Computed values

AlBN2 (R3m), (11-20) surface, 4.3 Å film by DFT-r2SCAN → γ_surf 1.82 J/m²